Formula, Case, Functional, Remark, "Closest C···H contact, C of the molecule to H of the surface [Å]", Adsorbate net charge from Bader analysis [e]
a-SiO2 with an OH site density of 4.1 sites/nm², "dimethylbis(methylcyclopentadienyl)hafnium adsorbed, A = 1.45 nm² per cell", r2SCAN+rVV10, one patch of a glass that a learned potential made; the slab has a lower form, 1.96, 0.07